First-principles data

At the r2SCAN with HSE06 band edges level, a Ti3Re/amorphous Al2O3 stack (remark: a learned potential made the glass; doubtful) shows a p-SBH of 4.815 eV.
According to r2SCAN with HSE06 band edges, Ca3Ru on amorphous HfO2 (remark: a learned potential made the glass; doubtful) has a p-SBH of 4.581 eV.
At the r2SCAN with HSE06 band edges level, a CrMn/amorphous SiO2 stack (remark: a learned potential made the glass; doubtful) shows a p-SBH of 5.07 eV.
According to r2SCAN with HSE06 band edges, a crystalline MoAlC2/amorphous ZrO2 stack, with 7 O/nm² at the interface (remark: a learned potential made the glass; doubtful) has a p-SBH of 4.076 eV.
According to r2SCAN with HSE06 band edges, a crystalline V3MoC4/amorphous Al2O3 stack, with 4.5 O/nm² at the interface (remark: a learned potential made the glass; doubtful) has a p-SBH of 3.962 eV.
According to r2SCAN with HSE06 band edges, a crystalline HfTa/amorphous Al2O3 stack, with 7 O/nm² at the interface (remark: a learned potential made the glass; doubtful) has a p-SBH of 4.704 eV.
According to r2SCAN with hybrid band edges, amorphous Ta0.7Dy0.3O2.2 on top of GaN (remark: a learned potential made the glass; 4f levels left out) has a valence band offset (semiconductor relative to the insulator) of 1.133 eV.
According to r2SCAN with HSE06 band edges, a crystalline Hf3NbN4/amorphous ZrO2 stack, with 2 O/nm² at the interface (remark: a learned potential made the glass; doubtful) has a p-SBH of 4.134 eV.
At the r2SCAN with hybrid band edges level, amorphous Ti0.7Al0.3O1.13N0.48 on top of GaN (remark: a learned potential made the glass) shows a valence band offset (semiconductor relative to the insulator) of 0.048 eV.
At the r2SCAN with HSE06 band edges level, AlNi on amorphous SiO2 (remark: a learned potential made the glass; doubtful) shows a p-SBH of 5.121 eV.
At the r2SCAN with HSE06 band edges level, crystalline Nb3TiC4 on amorphous HfO2 with 4.5 O/nm² between them (remark: a learned potential made the glass; doubtful) shows a p-SBH of 4.079 eV.
According to r2SCAN with HSE06 band edges, a largely disordered Al3Zr/amorphous HfO2 stack (remark: a learned potential made the glass; doubtful) has a p-SBH of 4.398 eV.
At the r2SCAN with HSE06 band edges level, a crystalline W3Lu/amorphous Al2O3 stack (remark: a learned potential made the glass; doubtful) shows a p-SBH of 4.379 eV.
According to r2SCAN+rVV10 with HSE06 band edges, Fd-3m LaMg2(110) on I-43d Bi4Si3O12(110) (remark: this method failed a lab check: a barrier's change between two metals on one substrate) has a p-SBH of 3.30 eV.
At the r2SCAN with HSE06 band edges level, a crystalline AlIr/amorphous HfO2 stack (remark: a learned potential made the glass; doubtful) shows a p-SBH of 3.881 eV.
In experiments on the interface of GaN with Si3N4, the valence band offset is 0.4 eV (Si3N4's edge is the higher, (0001) face, type II alignment, on GaN (0001), photoemission). At the r2SCAN with hybrid band edges level, amorphous Si3N4 on top of GaN (0001) (remark: a learned potential made the glass; this method failed its lab check) shows a valence band offset (semiconductor relative to the insulator) of 0.37 eV and an Ec(insulator) − Ev(semiconductor) of 4.68 eV.
At the r2SCAN with hybrid band edges level, amorphous Y0.8Ga0.2O0.91N0.39 on top of 4H-SiC (remark: a learned potential made the glass) shows a valence band offset (semiconductor relative to the insulator) of 0.821 eV.
At the r2SCAN with HSE06 band edges level, largely disordered CrZr on amorphous ZrO2 with 7 O/nm² between them (remark: a learned potential made the glass; doubtful) shows a p-SBH of 4.31 eV.
According to r2SCAN with HSE06 band edges, an IrRe/amorphous HfO2 stack (remark: a learned potential made the glass; doubtful) has a p-SBH of 3.327 eV.
According to r2SCAN with hybrid band edges, amorphous Si0.7La0.3O1.85 on top of GaN (remark: a learned potential made the glass) has a valence band offset (semiconductor relative to the insulator) of 1.417 eV.
At the r2SCAN with hybrid band edges level, amorphous B0.9Hf0.1O0.94N0.4 on top of 4H-SiC (remark: a learned potential made the glass) shows a valence band offset (semiconductor relative to the insulator) of 1.683 eV.
At the r2SCAN with hybrid band edges level, amorphous Sr0.8B0.2O1.1 on top of GaN (remark: a learned potential made the glass) shows a valence band offset (semiconductor relative to the insulator) of 0.375 eV.
According to r2SCAN with hybrid band edges, amorphous La0.6Al0.4O1.09N0.27 on GaN (remark: a learned potential made the glass) has a valence band offset (semiconductor relative to the insulator) of -0.517 eV.
At the r2SCAN with HSE06 band edges level, a crystalline Tc3Ag/amorphous Al2O3 stack, with 4.5 O/nm² at the interface (remark: a learned potential made the glass; doubtful) shows a p-SBH of 3.606 eV.
According to r2SCAN with HSE06 band edges, an Y3Nb/amorphous HfO2 stack (remark: a learned potential made the glass; doubtful) has a p-SBH of 4.674 eV.
According to r2SCAN with hybrid band edges, amorphous Y0.7Hf0.3ON0.43 on top of 4H-SiC (remark: a learned potential made the glass) has a valence band offset (semiconductor relative to the insulator) of 1.126 eV.
At the r2SCAN with HSE06 band edges level, CrTi on amorphous Al2O3 (remark: a learned potential made the glass; doubtful) shows a p-SBH of 4.671 eV.
According to r2SCAN with hybrid band edges, amorphous Ta0.6Ti0.4O2.3 on top of 4H-SiC (remark: a learned potential made the glass) has a valence band offset (semiconductor relative to the insulator) of 2.162 eV.
According to r2SCAN with HSE06 band edges, a crystalline Ni3Cu/amorphous Al2O3 stack, with 7 O/nm² at the interface (remark: a learned potential made the glass; doubtful) has a p-SBH of 1.974 eV.
According to r2SCAN with hybrid band edges, amorphous Hf0.9Al0.1O1.95 on top of 4H-SiC (remark: a learned potential made the glass) has a valence band offset (semiconductor relative to the insulator) of 2.279 eV.
At the r2SCAN with HSE06 band edges level, a crystalline MoTiN2/amorphous ZrO2 stack (remark: a learned potential made the glass; doubtful) shows a p-SBH of 4.202 eV.
At the r2SCAN with HSE06 band edges level, crystalline CdMo on amorphous ZrO2 with 7 O/nm² between them (remark: a learned potential made the glass; doubtful) shows a p-SBH of 3.261 eV.